Computed values

formula & symmetry & lab value & theory & remark & formation energy [eV/atom] \\
\hline
calcite lutetium borate & - & - & DFT-LDA & - & -3.37 \\
AlB2-type molybdenum diboride & - & formation enthalpy -96.2 kJ/mol (hexagonal, 298 K) & r2SCAN meta-GGA & - & -0.27 \\
TiTaZrAl5 & P4/mmm & - & DFT (PBEsol) & - & -0.37 \\
GaScAl2N4 & R-3m & - & PET-OMAD-S (machine-learned potential) & - & -1.21 \\
tetragonal magnesium germanium nitride & I-42d & - & PET-OMAD-S (machine-learned potential) & - & -0.69 \\
InAl2P2Sb & P3m1 & - & DFT-LDA & - & -0.28 \\
rhombohedral germanium triphosphide & R-3m & - & DFT (PBEsol) & - & -0.05 \\
tetragonal YAgSb2 & P4/nmm & - & LAK & doubtful: it includes the strain energy of another functional's geometry & -0.53 \\
CaAl2Si2-type BaMg2As2 & P-3m1 & - & DFT (PBE) & - & -0.96 \\
tetragonal MoTaW2 & P4/mmm & - & PBE+rVV10L & - & -0.08 \\
tetragonal TaTiC2 & P4/mmm & - & DFT-LDA & - & -0.87 \\
half-Heusler TiNiSi & - & - & DFT (PBEsol) & - & -0.82 \\
orthorhombic In2GaN3 & Immm & - & WC & - & -0.05 \\
tetragonal Sb2AlP3 & I-4m2 & - & DFT (PBEsol) & - & 0.14 \\
B2 TiOs & - & - & r2SCAN meta-GGA & - & -0.81 \\
hexagonal HfZrC2 & P-6m2 & - & DFT (PBEsol) & - & -0.66 \\
trigonal CoCuAl3 & P3m1 & - & DFT (PBEsol) & - & -0.41 \\
TiNbMoAl5 & P4/mmm & - & DFT-LDA & doubtful: it includes the strain energy of another functional's geometry & -0.28 \\
orthorhombic VMoN2 & Imm2 & - & PET-OMat-S (machine-learned potential) & - & -0.87 \\
hexagonal KZnP & P63/mmc & - & rSCAN & doubtful: it includes the strain energy of another functional's geometry & -0.58 \\
tetragonal MoSiAs & P4/nmm & - & r2SCAN meta-GGA & - & -0.25 \\
orthorhombic Mo2CSi & Pmm2 & - & r2SCAN meta-GGA & - & -0.01 \\
tetragonal CoTi3 & P4/mmm & - & DFT (PBEsol) & - & -0.21 \\
rhombohedral W3Re2 & R-3m & - & r2SCAN meta-GGA & - & 0.05 \\
orthorhombic MgZn3F8 & Immm & - & DFT (PBEsol) & - & -2.62 \\
cubic Hf3ZrC4 & Pm-3m & - & DFT (PBEsol) & - & -1.01 \\
Mo2AsN & P-6m2 & - & DFT (PBE) & doubtful: it includes the strain energy of another functional's geometry & -0.18 \\
trigonal TaVMoP3 & P3m1 & - & DFT (PBE) & - & -0.80 \\
hexagonal LiAuSn & P63/mmc & - & DFT (PBEsol) & - & -0.46 \\
HgZnS2 & P3m1 & - & r2SCAN meta-GGA & - & -0.59 \\
tetragonal InAl2N3 & I-4m2 & - & DFT (PBE) & - & -0.87 \\
Sc2InYN4 & Cmmm & - & DFT (PBEsol) & - & -1.42 \\